Calculated properties

crystal	space group	functional	result
Ba2NiReO6	Fm-3m	DFT-r2SCAN	ρ<sub>calc</sub> 7.85 g/cm^3; energy above the lowest-energy combination of other phases 31 meV atom⁻¹; energy of cohesion 5.64 eV/atom; DOS at the Fermi level 0.50 per eV per atom
orthorhombic barium digermanate	Cmce	DFT-r2SCAN	ρ<sub>calc</sub> 6.13 g/cm^3; energy above the lowest-energy combination of other phases 29 meV atom⁻¹; energy of cohesion 5.24 eV/atom
hexagonal BaZn(BO<sub>3</sub>)F	P-6	DFT-r2SCAN	ρ<sub>calc</sub> 4.89 g/cm^3; energy above the lowest-energy combination of other phases 8 meV atom⁻¹; energy of cohesion 5.54 eV/atom
monoclinic Cu<sub>2</sub>CdSnTe<sub>3</sub>S	Cm	r²SCAN+rVV10	ρ<sub>calc</sub> 5.88 g/cm^3; energy above the lowest-energy combination of other phases 32 meV atom⁻¹; energy of cohesion 3.25 eV/atom
CaCu2SiSeS3	Cm	DFT-r2SCAN	ρ<sub>calc</sub> 3.78 g/cm^3; energy above the lowest-energy combination of other phases 48 meV atom⁻¹; energy of cohesion 4.19 eV/atom
tetragonal Fe<sub>4</sub>Al<sub>3</sub>Si	I4/mmm	DFT-r2SCAN	ρ<sub>calc</sub> 5.88 g/cm^3; energy above the lowest-energy combination of other phases 73 meV atom⁻¹; energy of cohesion 4.45 eV/atom; DOS at the Fermi level 0.67 per eV per atom
tetragonal PuNi<sub>2</sub>Ge<sub>2</sub>	I4/mmm	DFT-r2SCAN	ρ<sub>calc</sub> 10.32 g/cm^3; energy above the lowest-energy combination of other phases 13 meV atom⁻¹; energy of cohesion 4.64 eV/atom; DOS at the Fermi level 1.00 per eV per atom
tetragonal Ca<sub>2</sub>FeO<sub>3</sub>Br	P4/nmm	DFT-r2SCAN	ρ<sub>calc</sub> 3.97 g/cm^3; energy above the lowest-energy combination of other phases -3 meV atom⁻¹; energy of cohesion 5.19 eV/atom